With r²SCAN, we obtain for the (010) facet of orthorhombic Sr2ZnO3 (Cmc21, #36) a surface formation energy of 0.77 J/m². With r²SCAN+rVV10, we obtain for the (11-20) facet of rhombohedral CdAl4Sb4S (R3m, #160) a surface formation energy of 0.70 J/m². Calculations on the (11-20) surface of MgZnTeSe (R3m) with r²SCAN yield a surface formation energy of 0.42 J/m². Calculations on the (0001) surface of SbTe2 (P-3m1) with r²SCAN+D4 yield a surface formation energy of 0.16 J/m². Calculations on the (100) facet of monoclinic Sc2PdGe (P21/m, #11) with r²SCAN yield a surface formation energy of 1.13 J/m². Calculations on the (1-31) facet of triclinic ScTi7Ta8C16 (P-1, #2) with r²SCAN yield a surface formation energy of 1.66 J/m². With GGA-PBEsol, we obtain for the (011) surface of IrGe (Pnma) a surface formation energy of 1.52 J/m². With r²SCAN+rVV10, we obtain for the (10-14) surface of TlBiTe2 (R-3m) a surface formation energy of 0.34 J/m². With r²SCAN+rVV10, we obtain for the (010) surface of Zr5N2 (C2/c) a surface formation energy of 2.32 J/m². Calculations on the (121) facet of orthorhombic LuCoB4 (Pbam, #55) (no spin) with r²SCAN yield a surface formation energy of 2.65 J/m². With r²SCAN, we obtain for the (001) facet of orthorhombic Ba3ZnO4 (Pnma, #62) a surface formation energy of 0.58 J/m². Calculations on the (111) facet of monoclinic BaS2 (C2/c, #15) with r²SCAN+rVV10 yield a surface formation energy of 0.47 J/m².